Computed values

At the SevenNet-0 (machine-learned potential) level, a F dopant on an O site (F_O) in La4Cu2O (lanthanum copper oxide) (I4/mmm) (on 1 of 5 sublattice sites) (remark: doubtful: it relaxed to a cell whose proportions differ from the given one's by over 8%) shows a substitution energy E_sub of 0.79 eV. At the HISS+SOC level, a freestanding sheet of PbZnTe2 (lead zinc telluride) (P3m1) (2L) (remark: doubtful) shows an ionization energy of 5.52 eV. According to DFT-LDA, the (100) surface of BaIn2Te4 (barium indium telluride) (I422) (4.2 Å thick) has a conduction band minimum below the vacuum level of 3.97 eV. According to r²SCAN+rVV10, the (100) surface of W-Co-Pt compound W2CoPt (I4/mmm) (3.8 Å thick) has an electronic density of states near the Fermi level (within about 0.2 eV) of 0.989 states/eV per atom. At the MACE-MPA-0 (machine-learned potential) level, a neutral vacant As site (Va_As) in a sheet of Sb2AsS2 (30 atoms per supercell, pure elements as reference) shows an energy of formation of 1.06 eV. At the r²SCAN+D3(BJ) level, a freestanding sheet of LaAt3 (Cmcm) (1 layer thick) shows a formation energy from the elements of -1.72 eV per atom. According to TM, a neutral H vacancy in HInO2 (P213) (64-atom cell) has a total magnetic moment per cell of 1 μ_B and a highest spin moment of any atom of 0.462 μ_B. According to PET-OMat-S (machine-learned potential), the (001) surface of Rb2HgGeSe4 (I-42m) (6.9 Å thick) has an E_surf of 0.41 J m-2. According to r²SCAN-L, the (110) surface of Ba4AuAg2 (C2/m) (13.8 Å film) (remark: doubtful: it includes the strain energy of another functional's geometry) has an E_surf of 0.49 J m-2. At the r²SCAN level, neutral Zr on the Au site (Zr_Au) in Zr-Au-In-Sn compound ZrAuInSn (Pmmm) (32 atoms per supercell, pure elements as reference) shows an energy of formation of 0.48 eV. According to r²SCAN+D3(BJ), WMoGeSi3 (P4/mmm) has an electronic density of states near the Fermi level (within about 0.4 eV) of 0.117 states/eV per atom. At the GGA-PBEsol level, the (110) surface of BaCa3Se4 (barium calcium selenide) (P4/mmm) (6.1 Å thick) shows an E_surf of 0.34 J m-2. At the PET-OMat-S (machine-learned potential) level, the Sr-Pt-Zn compound SrPtZn (P-62m) shows an elastic constant C44 of 39.32 GPa, an isotropic Poisson ratio (VRH) of 0.348, a vL (polycrystal) of 3.179 km/s, a shear sound speed (polycrystalline) of 1.535 km/s and a Debye temperature ΘD from the average sound velocity of 181.8 K. According to vdW-DF2, Ta2ZnBr2Cl4 (C2/m) (remark: doubtful: it includes the strain energy of another functional's geometry) has a mixing enthalpy with respect to C2/m Ta2ZnBr6 and C2/m Ta2ZnCl6 of 18.41 meV per atom. According to r²SCAN+rVV10, a neutral vacant Ni site (Va_Ni) in V-Ni compound VNi (P4/nmm) (32-atom simulation cell) has an electronic density of states near the Fermi level (within about 0.4 eV) of 0.880 states/eV per atom. At the PET-MAD-S 1.6 (machine-learned potential) level, an In dopant on a Bi site (In_Bi) in NiBiTe (nickel bismuth telluride) (P3m1) (on 1 of 9 sublattice sites) shows a substitution energy E_sub of 0.07 eV. According to r²SCAN, a neutral H interstitial in HfTiGe2O8 (Imm2) (24-atom cell) has a calculated HOMO-LUMO energy gap ΔEHL of 0.000 eV. At the GGA-PBEsol level, a neutral vacant Y site (Va_Y) (next to 2 Bi, 1 Si and 3 Te) in Y8SiBi3Te4 (R-3m) (32 atoms per supercell, pure elements as reference) shows an energy of formation of 2.58 eV. At the GGA-PBEsol level, a thin film exposing the (010) face of OsTe2 (osmium telluride) (approximately 13 Å thick, with Se on the outermost Te sites) shows a conduction band minimum below the vacuum level of 4.66 eV. At the r²SCAN level, Pd6In5Sn3 (Cm) shows a formation energy from the elements of -0.44 eV per atom. At the RPA@r²SCAN level, NaLi2Rh3S6 (sodium lithium rhodium sulfide) (R-3) shows a formation energy from the elements of -0.97 eV per atom. At the GGA-PBEsol level, a Ti dopant on a Sn site (Ti_Sn) in δ-AuSn (on 1 of 16 sublattice sites) (remark: doubtful) shows a substitution energy E_sub of 0.90 eV. At the r²SCAN level, LiTiCo4Si2 (P4/mmm) (remark: doubtful: it includes the strain energy of another functional's geometry) shows a mixing enthalpy with respect to Fm-3m TiCo2Si and Fm-3m LiCo2Si of 23.39 meV per atom. According to r²SCAN, Cs2SrGe2Se4 (C2/m) has an average nearest-neighbor distance around Ge (CN = 3) of 2.599 Å.